Calculated properties

Formula; Symmetry; Case; Theory; Result
MgZn5Te6; P3m1, #156; +0.8% biaxial strain in the (10-10) plane; HSE06; calculated electronic band gap 2.2 eV
CuAuIn; Imma, #74; -; PET-OMat-S (machine-learned potential); incompressibility 81 GPa